am-InGaZnO4, Zn atom (bonded to 4 O; 3.31 Å from the defect) at an O vacancy (charge +2; the missing O was bonded to 2 In and 2 Ga; nearest metals Ga at 2.2 Å, In at 2.3 Å, Ga at 2.3 Å, In at 2.7 Å and Zn at 3.0 Å) / DFT (r2SCAN) (remark: not checked against measurements; a learned potential made the glass; includes a lasting rearrangement of the glass; without the cell's charged background, about 0.2 eV higher per unit of positive charge; with the core hole its sign may differ) / initial-state Zn 1s core-level binding energy shift relative to the Zn average in the defect-free film: 0.56 eV / initial-state Zn 1s core-level binding energy shift relative to the same atom in the defect-free structure: 0.12 eV